Simulation summary

According to DFT-r2SCAN, Au1 K1 S1 [Cmcm, orthorhombic] has an energy of formation of -0.89 eV per atom.